[EAM (force field)] monoclinic Ti2TaW2Mo4 in C2/m, no. 12: bulk modulus = 221 GPa
[BEEF-vdW] tetragonal Sr2RhPt3Si4 in P-4m2, no. 115, neutral Pt vacancy (VPt) (4-fold site), pure-element reservoirs, 30-atom supercell (remark: doubtful: it includes the strain energy of another functional's geometry): defect formation energy = 2.6 eV